Computed values

Task: estimate the HSE06 ΔSCF on r2SCAN geometries result for a Ga atom (with a share of the trapped electrons; neighbours O at 1.80 and 1.90 Å; H at 2.14 Å; nearest metal Zn at 2.35 Å; 1.85 Å from the defect) at an O vacancy holding one H (charge -1; as H on metal; the missing O was bonded to 2 Ga and 1 Zn; nearest metals Ga at 1.8 Å, Ga at 1.8 Å, Zn at 2.4 Å, Zn at 3.0 Å and Zn at 3.3 Å) in amorphous gallium zinc oxide with an atomic Ga:Zn ratio of 1:1 (remark: not checked against measurements; a learned potential made the glass; metals trap two of the electrons; without the cell's charged background, about 0.2 eV higher per unit of positive charge).
Answer: Ga 2p chemical shift in binding energy, referenced to the average of all Ga sites in the defect-free film -0.58 eV

Q: What does HSE06 ΔSCF on r2SCAN geometries give for a Ga atom (with a share of the trapped electrons; neighbours O at 1.88, 1.91 and 1.94 Å; nearest metal Ga at 2.50 Å; 1.63 Å from the defect) at an O vacancy (charge 0; the missing O was bonded to 3 Ga; nearest metals Ga at 1.5 Å, Ga at 1.6 Å, Ga at 2.1 Å, Ga at 3.2 Å and Ga at 3.4 Å) in non-crystalline Ga2O3 (remark: not checked against measurements; a learned potential made the glass)?
A: The Ga 2p chemical shift in binding energy, referenced to the average of all Ga sites in the defect-free film is -0.43 eV.

Task: estimate the LAK ΔSCF on r2SCAN geometries result for a Ga atom (neighbours O at 1.86, 1.90, 1.94, 2.05 and 2.07 Å; nearest metal Ga at 2.77 Å; 2.53 Å from the defect) at interstitial H (charge +1; as a hydroxyl; nearest metals Ga at 2.5 Å, In at 2.6 Å, In at 2.7 Å, Ga at 2.9 Å and Zn at 3.0 Å) in amorphous indium gallium zinc oxide with an atomic ratio of In:Ga:Zn = 1:1:2 (remark: not checked against measurements; a learned potential made the glass; without the cell's charged background, about 0.2 eV higher per unit of positive charge).
Answer: Ga 2p chemical shift in binding energy, referenced to the average of all Ga sites in the defect-free film 0.33 eV

Task: estimate the r2SCAN ΔSCF result for a Ga atom (with a share of the trapped electrons; neighbours O at 1.83, 1.88 and 1.94 Å; nearest metal Zn at 2.40 Å; 1.74 Å from the defect) at an O vacancy (charge 0; the missing O was bonded to 1 Ga and 2 Zn; nearest metals Zn at 1.5 Å, Ga at 1.7 Å, Zn at 1.9 Å, Ga at 3.2 Å and In at 3.6 Å) in amorphous indium gallium zinc oxide with an atomic ratio of In:Ga:Zn = 1:4:1 (remark: not checked against measurements; a learned potential made the glass; includes a lasting rearrangement of the glass).
Answer: Ga 2p chemical shift in binding energy, referenced to the average of all Ga sites in the defect-free film -0.51 eV